First-principles data

Within r²SCAN+rVV10, the reaction B-N + HBr → B-Br + H-N of one molecule with one B-N bond in amorphous SiBCN network in which 8% of the atoms are hydrogen (simulation cell Si28B24N54C8H10) (at one 1.43 Å bond picked as typical, with the attacked B bonded to 2 N and 1 C, and the leaving N to 2 B and 1 Si at angles of 107° and 120° to the bond, in the product) (remark: the glass is a bond-switching model; other bonds change too; the attacked bond doesn't fully break) is found to have a distance from the attacked B to the leaving N of 1.64 Å, a distance from the attacked B to the molecule's Br of 2.21 Å, a distance from the molecule's Br to the transferred H of 2.64 Å and a distance from the leaving N to the transferred H of 1.02 Å.